MoSi2O6 (C2/c), (001) surface, 7.3 Å film by HSE06 hybrid DFT -> mean nearest-neighbour distance 1.641 angstrom, z_max − z_min of the slab's atomic positions 7.169 angstrom, shortest nearest-neighbor distance 1.522 angstrom
hexagonal In₃La₃Rh₂(101̄0) (P6̄2m, No. 189), 6.6 Å thin film by r2SCAN meta-GGA -> mean nearest-neighbour distance 2.816 angstrom, z_max − z_min of the slab's atomic positions 5.280 angstrom, shortest nearest-neighbor distance 2.620 angstrom
rhombohedral Ag₆Pt₇(101̄1) (R3̄m, No. 166), 9.0 Å thin film by r2SCAN meta-GGA -> mean nearest-neighbour distance 2.694 angstrom, z_max − z_min of the slab's atomic positions 8.092 angstrom, shortest nearest-neighbor distance 2.596 angstrom
cubic Pt₂ScY(110) (Fm3̄m, No. 225), 7.1 Å thin film by r2SCAN meta-GGA -> mean nearest-neighbour distance 2.835 angstrom, z_max − z_min of the slab's atomic positions 5.022 angstrom, shortest nearest-neighbor distance 2.749 angstrom
Ti8C3N2 (C2/m), (110) surface, 10.2 Å film by r2SCAN meta-GGA -> mean nearest-neighbour distance 2.046 angstrom, z_max − z_min of the slab's atomic positions 8.765 angstrom, shortest nearest-neighbor distance 1.960 angstrom
Rh5CuAl6 (Immm), (001) surface, 19.1 Å film by r2SCAN meta-GGA -> mean nearest-neighbour distance 2.541 angstrom, z_max − z_min of the slab's atomic positions 17.20 angstrom, shortest nearest-neighbor distance 2.449 angstrom
tetragonal Au₂Nb₂V(001) (I4/mmm, No. 139), 7.6 Å thin film by r2SCAN meta-GGA -> mean nearest-neighbour distance 2.784 angstrom, z_max − z_min of the slab's atomic positions 6.098 angstrom, shortest nearest-neighbor distance 2.752 angstrom
tetragonal CeMgSn₂(101) (I4̄2m, No. 121), 13.5 Å thin film by GGA-PBEsol -> mean nearest-neighbour distance 3.035 angstrom, z_max − z_min of the slab's atomic positions 12.95 angstrom, shortest nearest-neighbor distance 2.959 angstrom
cubic Co₈N(111) (Fm3̄m, No. 225), 4.1 Å thin film by GGA-PBEsol -> mean nearest-neighbour distance 1.957 angstrom, z_max − z_min of the slab's atomic positions 2.029 angstrom, shortest nearest-neighbor distance 1.830 angstrom
V2CuGa (P21/m), (010) surface, 7.8 Å film by r2SCAN meta-GGA -> mean nearest-neighbour distance 2.472 angstrom, z_max − z_min of the slab's atomic positions 6.373 angstrom, shortest nearest-neighbor distance 2.425 angstrom
ZrAgAl (P63/mmc), (11-20) surface, 9.1 Å film by r2SCAN meta-GGA -> mean nearest-neighbour distance 2.743 angstrom, z_max − z_min of the slab's atomic positions 6.984 angstrom, shortest nearest-neighbor distance 2.555 angstrom
cubic Cu₂H₄KRb (F4̄3m, No. 216) by HSE06 hybrid DFT (remark: doubtful: the cell's symmetry or starting geometry may have kept it from a lower structure) -> mean nearest-neighbour distance 2.067 angstrom, unit-cell edge length a 7.774 angstrom, average distance from K to its 4 nearest neighbors 3.223 angstrom, average distance from Rb to its 4 nearest neighbors 3.223 angstrom